Simulation summary

According to MS2, a substitutional Ga impurity at the Si site in Al2CaSi2 (P-3m1, trigonal) (25% Ga-doped) has a density of states within about 0.4 eV of the Fermi energy of 0.184 states/eV per atom.